Computed values

Crystal & Space group & Theory & Longitudinal acoustic velocity (polycrystalline average) [km s⁻¹] & Polycrystalline transverse sound velocity [km s⁻¹] & Debye temperature from elastic wave velocities [K] \\
\hline
Rh3 Sn1 Ta12 & No. 202 & PET-OMat-S (machine-learned potential) & 4.583 & 2.419 & 309.7 \\
Ca6Ga2O & Fm-3m & SevenNet-l3i5 (machine-learned potential) & 4.462 & 2.529 & 284.3 \\